First-principles data

Formula; Symmetry; Case; Theory; Remark; E_surf [J/m²]
HfPdGa₂ (100); Pnma, no. 62; 16.3 Å thin film; SCAN+rVV10; doubtful: it includes the strain energy of another functional's geometry; 2.16
FrCrSe₂ (11-20); R-3m, no. 166; 5.8 Å thin film; GGA-PBEsol; -; 0.39
Sr₂Ga₂Al (010); C2/m, no. 12; 9.2 Å thin film; r²SCAN; -; 0.83
Nb2CoAl3; P63/mmc; (10-10) surface, 4.4 Å film; SevenNet-l3i5 (machine-learned potential); -; 1.83
Mg₂Pd₄AuBi (11-20); R-3m, no. 166; 6.8 Å thin film; HSE12s; doubtful: it includes the strain energy of another functional's geometry; 0.93
Ti₂NbZn₃ (110); P4/mmm, no. 123; 4.0 Å thin film; r²SCAN+D3(BJ); -; 2.23
SrS₃ (100); P-42₁m, no. 113; 13.3 Å thin film; PET-MAD-S 1.6 (machine-learned potential); -; 0.41
La₂PdNiCu (010); P2₁/m, no. 11; 8.3 Å thin film; GGA-PBEsol; -; 1.21
WNi₂ (110); Immm, no. 71; 10.6 Å thin film; GGA-PBEsol; -; 2.74
BaCdAsF (100); P4/nmm, no. 129; 10.9 Å thin film; DFT-LDA; doubtful: it includes the strain energy of another functional's geometry; 0.77
Sc₂BiO₂ (101); I4/mmm, no. 139; 10.5 Å thin film; MACE-MPA-0 (machine-learned potential); -; 0.61
CoPtNi₃ (11-20); R3m, no. 160; 6.4 Å thin film; GGA-PBEsol; -; 2.39